At the rev-vdW-DF2 level, the transition state for diffusion of N into the stepped Ir(211) surface (the most weakly bound atom of an adsorbed layer of 9.6 N atoms/nm² (7 per cell), with the others left on the surface, between its most stable site up to 2.15 Å deep and that 2.15 to 4.3 Å deep) shows a N height above the topmost atoms of the clean surface of -1.96 angstrom, a distance from the nitrogen atom to its nearest iridium neighbor of 1.85 angstrom, a distance between N and its nearest N neighbour in the adsorbed layer of 3.59 angstrom and a QTAIM charge of N of -0.72 e. According to rev-vdW-DF2, the N in-diffusion saddle point for the Si termination of ZrSi$_{2}$(021) (axes c < a < b, the most weakly bound atom of an adsorbed layer of 9.8 N atoms/nm² (6 per cell), with the others left on the surface, between its most stable site up to 2.58 Å deep and that 2.58 to 5.16 Å deep) (remark: the layer reconstructs the surface, and other reconstructions may be lower) has a N height above the topmost atoms of the clean surface of -2.95 angstrom, a distance from the nitrogen atom to its nearest silicon neighbor of 1.89 angstrom, a distance from the nitrogen atom to its nearest zirconium neighbor of 2.10 angstrom, a distance between N and its nearest N neighbour in the adsorbed layer of 3.57 angstrom and a QTAIM charge of N of -1.97 e. According to rev-vdW-DF2, N absorbed interstitially just under the Al-terminated (001) surface of CuAl$_{2}$ (θ phase) (N coverage 9.6 atoms/nm² (7 per cell), most weakly bound atom at its most stable site 2.15–5 Å below the surface, the rest staying adsorbed) (remark: the layer reconstructs the surface, and other reconstructions may be lower; a whole plane shifted sideways, so it may depend on the slab's size; metastable, as a structure with another adatom moved lies lower) has a N height above the topmost atoms of the clean surface of -3.59 angstrom, a distance from the nitrogen atom to its nearest aluminum neighbor of 1.87 angstrom, a distance between N and its nearest N neighbour in the adsorbed layer of 4.83 angstrom and a QTAIM charge of N of -2.39 e.